First-principles data

When the interface of AlxGa1−xN (x = 0.75) with InxGa1−xN (x = 0.125) on a (0001) GaN substrate is calculated with HSE06 with spin–orbit coupling, the conduction band offset (second layer relative to the first layer) is -1.24 eV, the calculated energy gap of the first layer is 4.54 eV and the calculated energy gap of the second layer is 2.75 eV. When the interface of CdS1−xTex (x = 0.375) with CdSe on a (110) GaSb substrate is calculated with HSE06 with spin–orbit coupling, the conduction band offset (second layer relative to the first layer) is -0.175 eV, the valence band offset (first layer relative to the second layer) is 0.279 eV, the calculated energy gap of the first layer is 1.29 eV and the calculated energy gap of the second layer is 1.39 eV.